Calculated properties

hexagonal ordered Ta0.75Nb0.25Co3 (No. 187), neutral Co on the Ta site (Co_{Ta}) (site 2 of 2), pure-element reservoirs, 48-atom supercell | MS-PBEl (remark: doubtful: it includes the strain energy of another functional's geometry) | ΔEf 1.8 eV
tetragonal HfRh2Al5 (No. 139), neutral Hf on the Al site (Hf_{Al}) (13-fold site), pure-element reservoirs, 40-atom supercell | r²SCAN | ΔEf 0.7 eV
orthorhombic K2Ag2TiSe4 (No. 21), neutral Ti on the Ag site (Ti_{Ag}) (site 2 of 2), pure-element reservoirs, 36-atom supercell | r²SCAN | ΔEf -0.9 eV
cubic MgY3C (No. 221), neutral Mg-site vacancy (V_{Mg}), pure-element reservoirs, 40-atom supercell | PET-MAD-S 1.6 (machine-learned potential) | ΔEf 1.6 eV